formula	system	theory	remark	lower limit of log10 of the uptake rate on H-terminated Si over that on SiOCH (250 °C)	lower limit of log10 of the uptake rate on H-terminated Si over that on SiOCH (350 °C)	upper limit of log10 of the uptake rate on H-terminated Si over that on SiOCH (250 °C)	upper limit of log10 of the uptake rate on H-terminated Si over that on SiOCH (350 °C)
Si(100)-(2×1), with one H on each dimer atom versus methylated amorphous SiO2 (a model of SiOCH), with 2.8 Si-CH3 and 1.4 OH per nm²	initial uptake of tricarbonyl(2,3-dimethylbutadiene)ruthenium with no inhibitor, precursor at 10 Pa	transition-state theory on ωB97M-V//r2SCAN+rVV10 (no better than guessing on published processes)	r2SCAN+rVV10 missed its lab check on sticking probabilities; first steps on ideal surfaces, not a film's selectivity; one patch of a glass that a learned potential made; the limits are for a further step that takes 1 s or no time; the slab may have a lower form; this approach missed its lab check on selectivity; uptake on SiOCH may be too low	-1.5	-0.9	0.1	1.9